Computed values

With rev-vdW-DF2, we obtain for MoF6 adsorbed on Mo(110) precovered with 23.2 B per nm² (1.12 nm² cell) a longest Mo-F bond length within the adsorbate of 1.87 Å.